DFT results

zinc blende AlP (F-43m, no. 216) by HSE06@PBE → calculated band gap Eg 2.31 eV; vs experiment: band gap 2.45 eV (300 K, indirect)
CaP6 (Pm-3m, no. 221) by DFT (PBEsol) → calculated band gap Eg 0.00 eV
BN (F-43m), +2.4% uniaxial strain along [001] by GW (G₀W₀@PBE) → calculated band gap Eg 5.77 eV; vs experiment: unstrained BN (zincblende, F-43m): band gap 6.4 eV (300 K)
ordered ZnS0.5Te0.5 (R3m, no. 160) by HSE06@PBE → calculated band gap Eg 1.11 eV; vs experiment: ZnS0.5Te0.5 (alloy): band gap 2.36 eV
periclase (MgO), -1% biaxial strain in the (001) plane by DFT (PBE) → calculated band gap Eg 4.82 eV; vs experiment: unstrained MgO (Fm-3m): band gap 7.83 eV
CuScO2 (R-3m, no. 166) by HSE06 hybrid DFT → calculated band gap Eg 3.00 eV; vs experiment: CuScO2 (phase not stated): band gap 3.5 eV
In2AlSb3 (Imm2, no. 44) by HSE06@PBE → calculated band gap Eg 0.85 eV
BAlN2 (R3m, no. 160) by DFT (PBE) → calculated band gap Eg 3.14 eV